Computed values

[DFT-r2SCAN] K₂SrBe₂F₈ (space group R3̄m, no. 166): density = 3.28 g/cm³, energy above competing phases = -3 meV/atom, cohesive energy = 5.00 eV/atom
[DFT-r2SCAN] La₃Re₂O₁₀ (space group C2/m, no. 12): density = 7.87 g/cm³, energy above competing phases = -24 meV/atom, cohesive energy = 6.54 eV/atom